Calculated properties

crystal & space group & system & functional & remark & result \\
\hline
CCHCH2CHCCHCH2CO adsorbed on Pt(111) & - & - & RPBE//rev-vdW-DF2 & the same calculation in rev-vdW-DF2 missed its lab check & formation energy (against CH4(g), H2O(g) and H2(g)) 10.67 eV \\
cubic C & #227 & substitutional Sc impurity, charge 0, spin 1/2, about Cs symmetry, nucleus: C with 4 C at 1.51 to 1.55 Å, 2.2 Å from the atom with the most spin, mean of 2 alike & DFT-HSE06 & - & isotropic ¹³C hyperfine coupling a 12.2 MHz; axial ¹³C hyperfine coupling b (A∥ = a + 2b) 2.24 MHz; net spin on the atom (in its Voronoi cell) 0.015 electrons; net s spin on the atom (in its PAW sphere) 0.002 electrons; net p spin on the atom (in its PAW sphere) 0.009 electrons \\
monoclinic ZrO2 & P21/c & Ga on Zr's site, charge +2, spin 3/2, about C1 symmetry, nucleus: Ga with 5 O at 1.87 to 2.17 Å, part of the defect, 2.17 Å from the atom with the most spin & PBEsol on HSE06 geometries & a lower, rearranged state exists & quadrupole coupling eQVzz/h of ⁶⁹Ga -22.8 MHz; net spin on the atom (in its Voronoi cell) -0.008 electrons \\
amorphous In-Zn oxide (In:Zn = 2:1) & - & O atom (bonded to 2 In and 1 Zn at 1.92 to 2.06 Å), defect-free, quenched sample 4 & DFT-r2SCAN & such values missed their lab check; a learned potential made the glass & quadrupole coupling C_Q of ¹⁷O 4.60 MHz; field-gradient asymmetry η 0.20 \\
otherwise unpassivated Ge(001)-(2×1) & - & reaction GeCl3* → GeCl2* + Cl* (decomposition of an adsorbed fragment; the group's Cl moves to a surface Ge atom that is two bonds from its site, and its Ge atom bonds to a surface Ge atom that is two bonds from its site) at the two atoms of one dimer (Ge-GeCl3 and Ge-Cl), slab model with a 2.56 nm² lateral cell & rev-vdW-DF2//r2SCAN+rVV10 & not checked against measurements & reaction energy (to the product, at the best site found) -0.38 eV \\
monoclinic HfO₂ & #14 & Ca-Si pair (Ca_Hf–Si_Hf), charge -1, spin 1/2, about C1 symmetry, nucleus: Hf with 7 O at 1.99 to 2.27 Å, 2.24 Å from the atom with the most spin & PBEsol on HSE06 geometries & this charge is never the stable one; the isotropic part lacks core polarization & isotropic ¹⁷⁷Hf hyperfine coupling a -14.7 MHz; axial ¹⁷⁷Hf hyperfine coupling b (A∥ = a + 2b) -0.56 MHz \\
a-InZnO (In:Zn = 1:5) & - & Zn atom (bonded to 4 O; 2.93 Å from the defect) at interstitial H (charge +1; as a hydroxyl; nearest metals Zn at 2.2 Å, Zn at 2.4 Å, Zn at 2.6 Å, Zn at 2.7 Å and In at 2.8 Å) & DFT-r2SCAN & such values missed their lab check; a learned potential made the glass & quadrupole coupling C_Q of ⁶⁷Zn 20.5 MHz; field-gradient asymmetry η 0.51 \\
doubly H-occupied O vacancy in amorphous indium gallium oxide (In/Ga = 1/5) & - & site-averaged & HISS + transition-state theory with r2SCAN prefactors & a learned potential made the glass; not checked against measurements & log10 of the lowest-barrier hop's rate per second (charge 0, from two H on metals to one H on metal and a hydroxyl, at 100 °C) -3.1; log10 of the lowest-barrier hop's rate per second (charge 0, from two H on metals to one H on metal and a hydroxyl, at 250 °C) 1.5 \\
gas-phase dissociative electron attachment e⁻ + B(CH2tBu)Cl2 → BCl2 + CH2tBu⁻ & - & - & CCSD(T)//ωB97X-D3(BJ) & not checked against measurements & thermochemical threshold energy at 0 K 4.25 eV \\
c-In₂O₃ & - & N-H pair (N_O–Hᵢ), total spin moment of 1 μB in the +1 charge state and 0 μB in the 0 charge state, with a metastable structure in the 0 charge state & DFT-r2SCAN & one charge is never the lowest (negative U); such barriers missed their lab check, and real ones can be far lower & classical capture barrier from the configuration-coordinate curves (electron capture at charge +1) 0.01 eV; Marcus capture barrier (electron capture at charge +1) 0.00 eV \\
thermal ALD of Ni2Al3 on Al-terminated Ni2Al3(10-11) from NiCp2, then AlH3(N(CH3)3) & - & doses: 10 Pa for 2 s then 100 Pa for 10 s, with 5 s purges & a mean-field microkinetic model on RPBE//rev-vdW-DF2 (worse than guessing on published processes) & this model missed its lab check; the model has no sink for the precursor's carbon, so any that stays limits growth; some by-products' volatility is assumed; the cycles deposit an excess of the co-reactant's metal; the co-reactant alone keeps depositing its own metal & net Al growth per cycle (100 °C) 15000 atoms/nm²; net Ni growth per cycle (100 °C) 0.00 atoms/nm²; net Al growth per cycle (200 °C) 1.1e+06 atoms/nm²; net Ni growth per cycle (200 °C) 0.00 atoms/nm²; net Al growth per cycle (300 °C) 9.2e+06 atoms/nm²; net Ni growth per cycle (300 °C) 0.00 atoms/nm² \\
tetragonal GeO₂ & - & Cr incorporated on the Ge sublattice, lowest-energy configuration for each charge state & DD-r2SCAN & not checked against measurements & transition level above valence band (0/-1) 1.88 eV; pressure coefficient of the transition level's height above the valence band (0/-1) 19 meV/GPa; pressure coefficient of the transition level's depth below the conduction band (0/-1) 33 meV/GPa \\